HISS+SOC gives a (010)-oriented Be2ZnTe3 surface (Cc, No. 9) (slab thickness = 18.3 Å) an E_vac − E_CBM of 3.12 eV.
HSE03 predicts that a Sc atom occupying a Ti lattice site (15-fold site) in Ti5Sn3 (P63/mcm, No. 193) (1 in every 20 substituted) has a DOS within ~0.4 eV of EF of 0.586 states/eV per atom.
r2SCAN+rVV10 gives the neutral Ba vacancy (next to 2 Ba, 6 Ca and 4 Sr) in Ba3Sr3Ca8 (P-1, No. 2) (cell size N_atoms = 28) a DOS within ~0.4 eV of EF of 1.271 states/eV per atom.
BEEF-vdW gives ordered Sn0.25Si0.25Ge0.5Se2 (C2, No. 5) an alloy formation enthalpy from the C2 parent compounds SnGe3Se8 and SnSi3Se8 of 0.963 meV per atom.
r2SCAN+SOC predicts that the neutral Rh vacancy (site 4 of 4) in Ir2Rh9Pt (P4/mmm, No. 123) (48-atom supercell, referenced to the pure elements) (remark: doubtful: it includes the strain energy of another functional's geometry) has a defect formation energy of 1.60 eV.
r2SCAN gives a Ga atom occupying a Sn lattice site (next to 3 S, 2 Se and 1 Te) in ordered SnS0.75Se0.5Te0.75 (Cm, No. 8) (1 in every 8 substituted) a cell parameter a of 13.00 Å, a b-axis length of 8.203 Å, a c-axis lattice parameter of 7.401 Å, an average distance from the impurity site to the 6 nearest atoms of 2.656 Å and a change in cell volume per atom of -2.027 %.
PET-OMat-S (machine-learned potential) predicts that a Co atom occupying an Au lattice site in L12 AuCu3 (1 in every 8 substituted) has a substitution energy E_sub of 0.94 eV.
PBEsol gives a neutral Rh-on-Pd antisite in RhPdCuAl (F-43m, No. 216) (32-atom supercell, referenced to the pure elements) a defect formation energy of 0.39 eV.